r²SCAN predicts that the 11 non-hydroxyl O atoms (those within 4 Å of the defect) at interstitial H (charge -1; as a hydroxyl; nearest metals Zn at 2.3 Å, Zn at 2.4 Å, Zn at 2.4 Å, Zn at 2.7 Å and Ga at 2.9 Å) in a-GaZnO (Ga:Zn = 1:2) (remark: not checked against measurements; a learned potential made the glass; it may ionize in a larger cell; metals trap two of the electrons, and in HSE06 such forms are almost never as stable as charge +1; includes a lasting rearrangement of the glass; without the cell's charged background, about 0.2 eV higher per unit of positive charge) has a mean initial-state O 1s core-level shift (CLS) in binding energy vs. the same atoms without the defect of -0.02 eV.
r²SCAN predicts that the 12 non-hydroxyl O atoms (those within 4 Å of the defect) at interstitial H (charge -1; as a hydroxyl; nearest metals Ga at 2.3 Å, Ga at 2.3 Å, Zn at 2.8 Å, Zn at 3.0 Å and In at 3.0 Å) in amorphous In-Ga-Zn oxide (In:Ga:Zn = 1:2:1) (remark: not checked against measurements; a learned potential made the glass; metals trap two of the electrons, and in HSE06 such forms are almost never as stable as charge +1; includes a lasting rearrangement of the glass; without the cell's charged background, about 0.2 eV higher per unit of positive charge) has a mean initial-state O 1s core-level shift (CLS) in binding energy vs. the same atoms without the defect of -0.19 eV.
r²SCAN gives the 12 O atoms (those within 4 Å of the defect) at an O vacancy holding one H (charge -1; as H on metal; the missing O was bonded to 1 In, 2 Ga and 1 Zn; nearest metals Ga at 1.8 Å, Ga at 2.2 Å, In at 2.5 Å, Ga at 3.0 Å and Zn at 3.2 Å) in a-In–Ga–Zn–O with cation ratio In:Ga:Zn = 3:2:1 (remark: not checked against measurements; a learned potential made the glass; it may ionize in a larger cell; metals trap two of the electrons, and in HSE06 such forms are almost never as stable as charge +1; includes a lasting rearrangement of the glass; without the cell's charged background, about 0.2 eV higher per unit of positive charge) a mean initial-state O 1s core-level shift (CLS) in binding energy vs. the same atoms without the defect of -0.07 eV.
r²SCAN gives the 90 O atoms in a-In–Ga–Zn–O with cation ratio In:Ga:Zn = 5:1:6 (melt-quench model no. 7, without defects) (remark: not checked against measurements; a learned potential made the glass) a mean O 1s core-level binding-energy shift in the initial-state approximation for the 17 sites coordinated by 3 In and 1 Zn, referenced to the mean of all O sites of -0.01 eV, an average initial-state O 1s XPS chemical shift from the overall mean binding energy for the 3 atoms coordinated to 1 In, 1 Ga and 1 Zn of -0.27 eV, an average initial-state O 1s XPS chemical shift from the overall mean binding energy for the 3 atoms coordinated to 1 In, 1 Ga and 2 Zn of 0.23 eV and a mean O 1s core-level binding-energy shift in the initial-state approximation for the 16 sites coordinated by 1 In and 3 Zn, referenced to the mean of all O sites of 0.04 eV.
r²SCAN gives the 14 O atoms (those within 4 Å of the defect) at an O vacancy holding one H (charge +1; as H on metal; the missing O was bonded to 1 In and 2 Ga; nearest metals Ga at 1.9 Å, In at 2.2 Å, Ga at 2.3 Å, Ga at 3.1 Å and Ga at 3.7 Å) in a-InGaO (In:Ga = 1:2) (remark: not checked against measurements; a learned potential made the glass; without the cell's charged background, about 0.2 eV higher per unit of positive charge) a mean initial-state O 1s core-level shift (CLS) in binding energy vs. the same atoms without the defect of 0.17 eV.
r²SCAN predicts that the 12 non-hydroxyl O atoms (those within 4 Å of the defect) at interstitial H (charge +1; as a hydroxyl; nearest metals In at 2.5 Å, In at 2.5 Å, In at 2.6 Å, In at 2.9 Å and Ga at 3.0 Å) in amorphous In-Ga oxide (In:Ga = 2:1) (remark: not checked against measurements; a learned potential made the glass; without the cell's charged background, about 0.2 eV higher per unit of positive charge) has a mean initial-state O 1s core-level shift (CLS) in binding energy vs. the same atoms without the defect of 0.07 eV.
r²SCAN predicts that the 84 O atoms in a-In–Ga–Zn–O with cation ratio In:Ga:Zn = 1:3:6 (melt-quench model no. 8, without defects) (remark: not checked against measurements; a learned potential made the glass) has a mean O 1s core-level binding-energy shift in the initial-state approximation for the 14 sites coordinated by 2 Ga and 1 Zn, referenced to the mean of all O sites of 0.10 eV, a mean O 1s core-level binding-energy shift in the initial-state approximation for the 4 sites coordinated by 2 Ga and 2 Zn, referenced to the mean of all O sites of 0.65 eV, a mean O 1s core-level binding-energy shift in the initial-state approximation for the 13 sites coordinated by 1 Ga and 2 Zn, referenced to the mean of all O sites of -0.20 eV, a mean O 1s core-level binding-energy shift in the initial-state approximation for the 12 sites coordinated by 1 Ga and 3 Zn, referenced to the mean of all O sites of 0.20 eV, an average initial-state O 1s XPS chemical shift from the overall mean binding energy for the 6 atoms coordinated to 1 In, 1 Ga and 1 Zn of -0.23 eV and an average initial-state O 1s XPS chemical shift from the overall mean binding energy for the 5 atoms coordinated to 1 In, 1 Ga and 2 Zn of 0.33 eV.
r²SCAN predicts that the 11 non-hydroxyl O atoms (those within 4 Å of the defect) at interstitial H (charge +1; as a hydroxyl; nearest metals Ga at 2.3 Å, Zn at 2.3 Å, Zn at 2.7 Å, Ga at 2.8 Å and In at 3.0 Å) in amorphous InGaZnO4 of low density (5.53 g/cm³) (remark: not checked against measurements; a learned potential made the glass; without the cell's charged background, about 0.2 eV higher per unit of positive charge) has a mean initial-state O 1s core-level shift (CLS) in binding energy vs. the same atoms without the defect of 0.35 eV.
r²SCAN gives the 13 O atoms (those within 4 Å of the defect) at an O vacancy (charge 0; the missing O was bonded to 2 In and 2 Zn; nearest metals In at 1.6 Å, In at 1.8 Å, Zn at 2.3 Å, Zn at 2.5 Å and Zn at 3.2 Å) in a-In–Ga–Zn–O with cation ratio In:Ga:Zn = 3:1:1 (remark: not checked against measurements; a learned potential made the glass; includes a lasting rearrangement of the glass) a mean initial-state O 1s core-level shift (CLS) in binding energy vs. the same atoms without the defect of 0.16 eV.
r²SCAN predicts that the 14 O atoms (those within 4 Å of the defect) at an O vacancy (charge +2; the missing O was bonded to 4 Ga; nearest metals Ga at 2.0 Å, Ga at 2.1 Å, Ga at 2.3 Å, Ga at 2.4 Å and Ga at 3.6 Å) in a-GaZnO (Ga:Zn = 5:1) (remark: not checked against measurements; a learned potential made the glass; without the cell's charged background, about 0.2 eV higher per unit of positive charge) has a mean initial-state O 1s core-level shift (CLS) in binding energy vs. the same atoms without the defect of 0.19 eV.
r²SCAN gives the 102 O atoms in a-In–Ga–Zn–O with cation ratio In:Ga:Zn = 1:4:1 (melt-quench model no. 7, without defects) (remark: not checked against measurements; a learned potential made the glass) a mean O 1s core-level binding-energy shift in the initial-state approximation for the 3 sites bonded to 2 Ga, with respect to the mean of all O sites of -0.46 eV, a mean O 1s core-level binding-energy shift in the initial-state approximation for the 14 sites coordinated by 2 Ga and 1 Zn, referenced to the mean of all O sites of -0.11 eV, a mean O 1s core-level binding-energy shift in the initial-state approximation for the 3 sites coordinated by 2 Ga and 2 Zn, referenced to the mean of all O sites of 0.08 eV, a mean O 1s core-level binding-energy shift in the initial-state approximation for the 22 sites bonded to 3 Ga, with respect to the mean of all O sites of 0.16 eV, a mean O 1s core-level binding-energy shift in the initial-state approximation for the 5 sites coordinated by 3 Ga and 1 Zn, referenced to the mean of all O sites of 0.06 eV and a mean O 1s core-level binding-energy shift in the initial-state approximation for the 3 sites bonded to 4 Ga, with respect to the mean of all O sites of 0.44 eV.